Computed values

Calculations on FeCoRh4 in #123 with DFT (r2SCAN) yield a zz component of the Fe electric-field-gradient tensor in its principal axis system of -2.28 ×10²¹ V/m², a ηQ(Fe) of 0.00, a zz component of the Co electric-field-gradient tensor in its principal axis system of 2.50 ×10²¹ V/m², a ηQ(Co) of 0.29, an abs(CQ) for Co of 25.4 MHz and a maximum cobalt nuclear quadrupole resonance (NQR) frequency of 5.39 MHz.
With DFT (r2SCAN), we obtain for Au4InSn3 in #13 an average Bader volume of Au of 25.8 Å3, an average Bader volume of In of 19.1 Å3 and an average Bader volume of Sn of 20.5 Å3.
With hybrid DFT (HSE06), we obtain for LiCu3ZrS4 in #215 a theoretical Eg (direct) of 3.24 eV and a theoretical SOC-corrected band gap of 3.02 eV.
Calculations on RbIn2AcI6 in R3 with r2SCAN+rVV10 yield a distance between the nearest actinium and iodine atoms of 3.25 Å, a distance between the nearest indium and iodine atoms of 3.42 Å and a distance between the nearest rubidium and iodine atoms of 3.56 Å.